We ran r2SCAN on the (112) surface of intermetallic MnAl3 (No. 139) (MnAl3-terminated, with MnAl3 beneath) and found that its moment within spheres of topmost atoms (Mn) is 3.32 μB.
When the point defect Mg_Ga in GaAgSiSe4 (No. 82) is calculated with HSE06, the transition level above valence band (0/-1) is 0.14 eV and the transition level below conduction band (0/-1) is 2.50 eV.
When the point defect V_F in C7H10Al3FNO12P3 (No. 2) is calculated with DD-RSH-CAM (remark: further charges may be stable), the transition level above valence band (+1/0) is 6.01 eV and the transition level below conduction band (+1/0) is 1.50 eV.
We ran r2SCAN on the (100) surface of ordered Mg0.5Zn0.5S (No. 33) (MgZnS2-terminated, with MgZnS2 beneath) and found that its surface energy is 0.56 J/m².
We ran HSE06 on the (100) surface of barium zinc oxysulfide (No. 63) (BaZnOS-terminated, with BaZnOS beneath, from the bulk band edges) and found that its ionization potential is 4.96 eV.
We ran r2SCAN on a dilute Ni solute in DyTiGe (P4/nmm) (remark: it replaces Ge; with a chemical potential of -2.39 eV for the replaced atom) and found that its heat of solution from its element is -0.24 eV.
When Al on Hf's site next to Y on Hf's site in HfO2 (Pca21) is calculated with PBE0 (remark: the host may rearrange around Al_Hf–Y_Hf(+2); the host may rearrange around Al_Hf(+1); the host may rearrange around Y_Hf(+1)), the binding energy (positive if they attract) (Al_Hf(+1) + Y_Hf(+1) → Al_Hf–Y_Hf(+2)) is 1.40 eV.
When the (010) surface of Gd2Cu(SO4)2(TeO3)2 (P-1) (ending in O over O and GdSO2Te, from the bulk band edges) is calculated with HSE06, the ionization potential is 8.30 eV.